| Crystal | Case | Functional | Remark | Energy relative to the unstrained structure [meV atom⁻¹] | Longitudinal stress in uniaxial tension (+) or compression (−) [GPa] |
|---|---|---|---|---|---|
| L10 AuCu | [001] axis strained uniaxially by -2.4% | HSE06 | doubtful: the k-mesh, or the interpolation on it, may be too coarse | 2.602 | -1.439 |